First-principles data

crystal; symmetry; system; theory; remark; result; expt.
AlGaIn₂O₆; #187; neutral oxygen monovacancy (VO) (next to 1 Al), 30-atom supercell; HSE06@PBE; -; "theoretical widest gap near the Fermi level 1.710 eV; theoretical gap between filled and empty levels 1.019 eV"; -
NbTaY₂O₈; #5; substitutional hafnium impurity at the yttrium site (HfY) (site 1 of 2), 1 of 4 replaced; BLYP; -; "net spin moment of the cell 1 μB; largest spin moment on one atom 0.678 μB"; -
MoHfSe₃Te; #156; -; LDA; -; density of states within about 0.4 eV of the Fermi level 0.400 states/eV per atom; -
Al₂GaInN₄; #8; substitutional magnesium impurity at the aluminum site (MgAl) (site 2 of 4), 1 of 8 replaced; r2SCAN; -; "lattice constant a 11.95 Å; lattice constant b 3.224 Å; lattice constant c 11.33 Å; mean distance from the doped site to its 4 nearest neighbours 2.060 Å; change in volume per atom 1.313 %"; -
dhcp Cu; -; neutral vacancy (VCu) (site 1 of 2), 36-atom supercell; PBEsol; -; density of states within about 0.4 eV of the Fermi level 0.291 states/eV per atom; -
Ga₆P₃Sb₂As; #6; -; PBEsol; -; "transverse speed of sound in a polycrystal 2.904 km/s; elastic Debye temperature 336.8 K"; -
TiSi3C4; P3m1; Sb substituting for Si (site 1 of 3), 1 in 12; PBE; -; "lattice constant a 3.165 Å; lattice constant c 10.58 Å; mean distance from the doped site to its 4 nearest neighbours 2.092 Å; change in volume per atom 2.901 %"; -
NiCoSi₄; #123; substitutional iron impurity at the nickel site (FeNi), 1 of 4 replaced; PBEsol; -; density of states within about 0.4 eV of the Fermi level 0.270 states/eV per atom; -
beta-LiPb; Pm-3m; (110) surface, 5.0 Å film; revPBE; -; work function 3.3 eV; -
cubic Ag₂O; -; (111) surface plane, 10.9 Å thick layer; PBE+D3(BJ); doubtful: it includes the strain energy of another functional's geometry; surface energy 0.7 J/m2; -
Si3H; P-3m1; sheet, 1 layer; WC; -; ionization energy 4.6 eV; -
ZnO; -; substitutional nitrogen impurity at the oxygen site (NO), 12.5% N doping; PBEsol; doubtful: the moment doesn't fit the electron count, so bands are partly filled on this k-mesh; "theoretical widest gap near the Fermi level 0.528 eV; theoretical gap between filled and empty levels 0.000 eV"; undoped ZnO (hexagonal, P63mc): band gap 3.35 eV
Zr₃HfSe₈; #164; 2D slab, 1L; PBE+D3(BJ); -; electron affinity 5.1 eV; -
Ta₂LiNaO₆; #146; -; MACE-MPA-0+D3(BJ) (machine-learned potential); -; "shear modulus (Hill average) 79.07 GPa; Young's modulus (Hill average) 195.7 GPa; elastic constant C11 229.9 GPa; elastic constant C12 56.77 GPa; elastic constant C13 79.96 GPa; elastic constant C33 227.2 GPa"; -
TiAlSi; Pm; -; PBEsol; -; volume 15 Å³/atom; -
Cd₅S₃Se₂; #8; -; PBE; -; energy of formation -0.6 eV/atom; -
TiSiO₄; #65; (100) surface plane, 9.5 Å thick layer; revTPSS; doubtful: it includes the strain energy of another functional's geometry; surface energy 0.9 J/m2; -
CuNiCo₂; #139; (100) surface plane, 5.1 Å thick layer; PBEsol; -; surface energy 2.6 J/m2; -
HgGeSb₂Te₅; #156; neutral oxygen at an interstitial site (Oᵢ), 36-atom supercell, referenced to the pure elements; rev-vdW-DF2; doubtful; defect formation energy -1.0 eV; -
PtPdGeSi; Pmn21; -; PBE; -; density of states within about 0.4 eV of the Fermi level 0.265 states/eV per atom; -
rock-salt PbTe; Fm-3m; Hg substituting for Pb, 1 in 16; r2SCAN; doubtful; substitution energy 1.3 eV; -
NaAgPdH4; I-4m2; -; SevenNet-0 (machine-learned potential); -; "shear modulus (Hill average) 17.70 GPa; Young's modulus (Hill average) 48.43 GPa; highest zone-centre vibration of the computed cell 1885 cm⁻¹; Poisson's ratio (Hill average) 0.368; longitudinal speed of sound in a polycrystal 4.082 km/s; transverse speed of sound in a polycrystal 1.866 km/s"; -
BiAlSc₂O₆; #146; -; PW91; doubtful: it includes the strain energy of another functional's geometry; energy of mixing from Sc3BiO6 and Al3BiO6 in the R3 structure -10.79 meV/atom; -
Al₂TeSe; -; substitutional antimony impurity at the selenium site (SbSe) in a sheet, 1 of 9 replaced; PBEsol; -; "net spin moment of the cell 1 μB; largest spin moment on one atom 0.190 μB"; -